Formula	Space group	System	Method	Remark	Result
CuPt-ordered GaP0.5As0.5	-	(11-20)-oriented surface, 7.8 Å film	HSE06@PBE	-	IP 5.52 eV
NbHfCN	P4/mmm, No. 123	(110)-oriented surface, 9.0 Å film	PET-OMat-S (machine-learned potential)	-	γ_surf 1.15 J/m^2
NaBiZrTiO6	Cm	-	TPSS	doubtful: it includes the strain energy of another functional's geometry	ΔH_mix relative to NaBiTi2O6 (C2/m) and NaBiZr2O6 (C2/m) 4.627 meV atom⁻¹
TaW	-	(100) film, about 8 Å thick, with Ti for the outermost Ta	DFT-PBEsol	-	E_vac − EF 3.05 eV
hexagonal Pt2Si	-	(10-10)-oriented surface, 5.6 Å film	vdW-DF2	-	DOS near EF (about ±0.2 eV) 0.410 states/eV per atom
Ni3Pd2	C2/m, No. 12	(100)-oriented surface, 7.4 Å film	DFT-r2SCAN	-	DOS near EF (about ±0.2 eV) 1.015 states/eV per atom; spin polarisation in the vicinity of the Fermi level -73.13 %; largest on-site spin moment 1.087 Bohr magnetons
Al2GaNb3N8	Pm	-	SevenNet-l3i5 (machine-learned potential)	-	volume 14.6 Å3/atom
Ti2ZrHfO8	I-4m2, No. 119	(100)-oriented surface, 3.4 Å film	DFT-PBE	-	IP 7.01 eV
Ti2N2ClBr	Pmm2	-	r²SCAN+rVV10	-	calculated band gap 0.89 eV
ordered Ge0.25Si0.75	R3m, No. 160	(11-20)-oriented surface, 7.8 Å film, hydrogen-capped	HSE06@PBE	-	electron affinity χ 3.20 eV
Ge2Si	C2/m, No. 12	(100)-oriented surface, 11.9 Å film, hydrogen-capped	DFT-r2SCAN	-	surface energy γ relative to the bulk crystal and gas-phase H2 0.252 J/m^2
α-VNaO3	-	(001)-oriented surface, 8.3 Å film	DFT-PBEsol	-	γ_surf 0.40 J/m^2